Computed values

a threefold As with two Ga and one As neighbour, carrying a dangling bond, near the interface of Al2O3 on As-terminated GaAs(001) (1.6 Å into the GaAs from interface 2, the lower As-terminated (001) face of GaAs against Al2O3, total charge +1, reaction: As-H + H in a bond of the channel → bare As + H2) was studied in r2SCAN (remark: one path at one site in one model; the bonds that change differ from those named; an end point may not be fully relaxed; the path dips below its end; not checked against measurements), where its reaction energy (final less initial state) equals 1.31 eV.